Calculated properties

At the HSE06 + spin-orbit coupling level, positive charge carriers (holes) in K3NaCr2O8 [P-3m1, no. 164] shows a (S²σ/τ)_max at T = 300 K of 23 ×10¹⁰ W/(m K² s), a (S²σ/τ)_max at T = 600 K of 27 ×10¹⁰ W/(m K² s) and a (S²σ/τ)_max at T = 900 K of 26 ×10¹⁰ W/(m K² s).